Computed values

With r2SCAN, we obtain for orthorhombic TiRe2B4 in Immm, no. 71 (rich: B) a surface energy of the easiest face's energetically favored termination at the upper limit of the B chemical potential of 2.18 J/m^2 and a B-rich-limit work function ϕ of the energetically favoured termination of the easiest-to-form face of 4.75 eV.